| compound | system | method | remark | result |
|---|---|---|---|---|
| 4H-SiC(0001̄) with one H on each top C atom | etch step (*Si)3CH + OH(g) → (*Si)3C• + H2O(g) (OH• taking H), simulation cell with a 0.98 nm² cross-section parallel to the surface | r2SCAN+rVV10 | not checked against measurements; on the hexagonally stacked one of this polytype's two terraces; the gas has taken charge in one state, which semilocal DFT tends to put too low | adsorption energy E_ads prior to reaction, with negative values for exothermic adsorption -0.39 eV |
| α-quartz SiO2(10-10) with 7.6 vicinal silanols per nm² | etch step (*O)SiF3 + HCl(g) → *OH + SiClF3(g) (HCl breaking the last Si-O back bond; once the site has reacted with 2 HF), 1.31 nm² cell | HSE06-D3(BJ)//r2SCAN+rVV10 | not checked against measurements | adsorption energy ΔE_ads of the unreacted species (more negative = more strongly bound) -0.39 eV; reaction energy from separated reactants to separated products 0.29 eV; adsorbed product complex energy with respect to the isolated reactants 0.00 eV; desorption energy of the gas-phase product 0.29 eV |
| clean Si(100) with a buckled-dimer p(2×2) reconstruction | reaction Zr(NEtMe)4 → Zr(NEtMe)3* + NEtMe* (dissociative adsorption), calculated in a cell of 1.18 square nanometers | rev-vdW-DF2//r2SCAN+rVV10 | not checked against measurements | binding energy of the reactant to the surface (negative if bound) -3.94 eV; E_rxn of the product vs. separated reactants -2.85 eV; ΔE from the isolated reactants to the product at the lowest-energy site found -4.82 eV |
| Ge(100)-(2×1), with one SH and one H on each dimer, and every SH on the same side of the row | etch step (*Ge)2(*GeH)Ge(SH) + H2O(g) → (*Ge)2Ge(OH)(SH) + *GeH2 (H2O breaking the Ge-Ge dimer bond), at a site where one Ge atom starts bonded to S at 2.26, Ge at 2.45, Ge at 2.46, Ge at 2.50 Å, 1.28 nm² cell | r2SCAN+rVV10 | not checked against measurements | adsorption energy E_ads prior to reaction, with negative values for exothermic adsorption -0.41 eV; reaction energy with the separated reactants as the zero of energy -0.06 eV |